Simulation summary

Calculations on LaNiC (P4_2/mmc) with DFT (r2SCAN) yield an enthalpy of formation of -0.33 eV/atom. With DFT (r2SCAN), we obtain for Rb3AmF8 (I4/mmm) an enthalpy of formation of -3.12 eV/atom. Calculations on Cs4La3YO8 (R-3m) with DFT (r2SCAN) yield an enthalpy of formation of -2.81 eV/atom. Calculations on LiPdBr6 (C2/m) with r2SCAN+rVV10 yield an enthalpy of formation of -0.49 eV/atom. With DFT (r2SCAN), we obtain for Ta3AsS3 (P6_3/m) an enthalpy of formation of -0.99 eV/atom. With DFT (r2SCAN), we obtain for Ba4Ir2Ga3 (C2/m) an enthalpy of formation of -0.45 eV/atom. With r2SCAN+U, we obtain for Rb2CuV2O4(PO4)2 (P2_1/c) an enthalpy of formation of -2.31 eV/atom. With r2SCAN+rVV10, we obtain for Ti13Te24 (P-1) an enthalpy of formation of -0.84 eV/atom. Calculations on Rb2CaMnCl6 (Fm-3m) with r2SCAN+U+rVV10 yield an enthalpy of formation of -2.25 eV/atom. With r2SCAN+rVV10, we obtain for PuCI (C2/m) an enthalpy of formation of -0.88 eV/atom. With DFT (r2SCAN), we obtain for ZrMnGe (Pnma) an enthalpy of formation of -0.71 eV/atom. With DFT (r2SCAN), we obtain for BaPd3H6 (R3) an enthalpy of formation of -0.30 eV/atom. Calculations on Ti3Ta2B6 (Cmmm) with DFT (r2SCAN) yield an enthalpy of formation of -0.96 eV/atom. With DFT (r2SCAN), we obtain for Ti2Fe2Rh2InGa (P-4m2) an enthalpy of formation of -0.47 eV/atom. With r2SCAN+U, we obtain for LiLa2WO6 (P2_1/c) an enthalpy of formation of -3.09 eV/atom. With DFT (r2SCAN), we obtain for SrCd(SO4)2 (P-3) an enthalpy of formation of -1.94 eV/atom. With DFT (r2SCAN), we obtain for Sc2Mn2Co15 (R-3m) an enthalpy of formation of -0.11 eV/atom. With r2SCAN+U+rVV10, we obtain for CH10Cl3MnNO2 (P2_1/c) an enthalpy of formation of -0.89 eV/atom. With DFT (r2SCAN), we obtain for HfMoC2 (R3m) an enthalpy of formation of -0.53 eV/atom. Calculations on K3SmF6 (P21/c) with DFT (r2SCAN) yield an enthalpy of formation of -3.54 eV/atom. Calculations on LaMn2Si2B (P4/mmm) with DFT (r2SCAN) yield an enthalpy of formation of -0.49 eV/atom. With DFT (r2SCAN), we obtain for SrMgSn2 (P4/mmm) an enthalpy of formation of -0.38 eV/atom. With r2SCAN+U, we obtain for LiCuP3O9 (P2_12_12_1) an enthalpy of formation of -2.26 eV/atom. With r2SCAN+rVV10, we obtain for UTe2Br (C2/m) an enthalpy of formation of -0.99 eV/atom.